Simulation summary

According to DFT (PBEsol), RbCsGe2Br6 [Pm] (on the lattice of CsRbGe2I6) (remark: without LO-TO splitting) has an ω_max(Γ) of 223 cm⁻¹.

According to PBE+D3(BJ), ScB5P6 [Amm2] has an average DOS within approximately ±0.4 eV of the Fermi level of 0.235 states/eV per atom.

At the PET-OMAD-S (machine-learned potential) level, IrPtGeSi [Pm] (remark: without LO-TO splitting) shows an ω_max(Γ) of 403 cm⁻¹.

According to DFT (PBE), Cr12Lu2As7 [Pm] has a cell length a of 9.729 angstrom, a unit-cell parameter b of 3.798 angstrom, a lattice parameter c of 9.776 angstrom and a β (conventional cell) of 119.5 deg.

At the r2SCAN meta-GGA level, SnLiCsN2 [P-4m2] shows an electron effective mass of 0.24 m₀.

At the AM05 level, AlInSc2N4 [Cm] (at 10 GPa) shows an electron effective mass of 0.53 m₀.

At the DFT (PBEsol) level, AuAsZr2O6 [P4/mmm] shows a mass per unit volume of 6.961 g/cm³, an avg. NN distance rNN of 2.175 angstrom, a cell length a of 3.973 angstrom, a lattice parameter c of 8.319 angstrom and an average nearest-neighbor distance at the 12-coordinate As site of 2.632 angstrom.

According to DFT (PBEsol), AlGaIn2O6 [P-6m2] (+1% biaxial strain in the (0001) plane, other dimensions held) has a strain-induced change in total energy of 3.107 meV per atom and a mean biaxial stress (tension positive) of 4.048 GPa.

According to SevenNet-l3i5 (machine-learned potential), Pd3NiGeSi3 [Pm] (remark: without LO-TO splitting) has an ω_max(Γ) of 337 cm⁻¹.

According to DFT (PBEsol), CdMnGeO4 [Imma] (+2.4% biaxial strain in the (001) plane, other dimensions held) has a magnetic moment of 0.0 μB/atom.

According to DFT (PBEsol), AlCuIr [P3m1] (at 9 GPa) (remark: without LO-TO splitting) has an ω_max(Γ) of 401 cm⁻¹.

According to DFT (PBE), AlInCu2O4 [P-3m1] has a minimum optical phonon frequency ω_min at the Γ point (imaginary modes negative) of 51.77 cm⁻¹.